Computed values

When the elementary step Si$_{2}$Cl$_{6}$* → SiCl$_{2}$SiCl$_{3}$* + Cl* on the Ni/Si-terminated NiSi(111) surface precovered by 1.3 iPr-amd nm⁻² (1.54 nm² cell, iPr-amd: N,N'-diisopropylacetamidinate) is calculated with rev-vdW-DF2, the breaking Si-Cl bond distance at the TS is 2.48 Å, the magnitude of the TS imaginary frequency with the slab atoms held fixed is 141 cm⁻¹, the net atomic Bader charges summed over the adsorbate in the transition state is -0.73 e and the ZPE difference between transition state and initial state is -0.05 eV.